DFT-PBEsol predicts that monoclinic GaAlY4N6 (space group C2/m) has a transverse elastic wave velocity in the polycrystal of 3.404 km s⁻¹ and a Debye temperature (elastic) of 486.9 K.